DFT results

We ran r2SCAN meta-GGA on Pt2GeSi [Pmma] (+2% biaxial strain in the (001) plane, other dimensions held) (remark: doubtful) and found that its energy relative to the unstrained cell is 12.51 meV/atom.